Simulation summary

SmTl2 [Cmmm] | RPBE (remark: +2.02 eV on another face) | RPBE adsorption energy of H relative to that of S 1.74 eV